Crystal, Space group, Case, Method, Remark, Substitution energy [eV]
RuLaSi, #129, "iron substitutional on ruthenium, 1 in 8", PET-OMat-S (machine-learned potential), -, 0.73
Al2GaN3, #156, "cadmium substitutional on gallium (site 2 of 2), 1 in 8", PBE, -, 3.99
NaAlGe, P4/nmm, "Bi substituting for Ge, 1 in 8", LDA, doubtful: it includes the strain energy of another functional's geometry, 0.33
lonsdaleite (C), #194, "substitutional arsenic, 1 in 48", r2SCAN, doubtful: it includes the strain energy of another functional's geometry, 9.89
HgLiNa, #187, "silver substitutional on lithium, 1 in 12", PBE+D3(BJ), doubtful: it includes the strain energy of another functional's geometry, 0.20
MoTe2, -, "Bi substituting for Te in a sheet, 1 in 24", PBEsol, -, 1.45
HgK4P2, #166, "rubidium substitutional on potassium (10-fold site), 1 in 16", PBEsol+D3, doubtful: it includes the strain energy of another functional's geometry, 0.05
NbMoSe4, #187, "tungsten substitutional on molybdenum, 1 in 4", rev-vdW-DF2, -, 0.38
SnSSe, #10, "iodine substitutional on selenium, 1 in 8", PBE+D3, doubtful: it includes the strain energy of another functional's geometry, -0.04
AlInS3, #161, "bromine substitutional on sulfur, 1 in 18", PBE, -, 0.87
Ga3Al2N5, I-4m2, "Si substituting for Ga (site 2 of 2), 1 in 15", PW91, doubtful: it includes the strain energy of another functional's geometry, -0.09
L10 NiCu, #123, "palladium substitutional on nickel, 1 in 16", r2SCAN+rVV10, -, -0.17
In4CuAg, #97, "nickel substitutional on silver, 1 in 4", r2SCAN, doubtful: it includes the strain energy of another functional's geometry, -0.39
TiSiC2, #156, "antimony substitutional on silicon (site 1 of 2), 1 in 8", PBE, -, 2.44
BaAlSi, P-6m2, "Sr substituting for Ba, 1 in 8", PBEsol, -, 0.03
SnHfSSe3, #156, "arsenic substitutional on selenium (site 1 of 3), 1 in 12", PBE, doubtful: it includes the strain energy of another functional's geometry, 2.06